First-principles data

With LAK on r2SCAN geometries, we obtain for an O atom (bonded to 2 Ga and 1 Zn at 1.88 to 1.97 Å) in low-density a-InGaZnO4 (ρ = 5.53 g/cm³) (defect-free, quenched sample 4) (remark: such values missed their lab check; a learned potential made the glass) a quadrupole coupling C_Q of ¹⁷O of 5.02 MHz.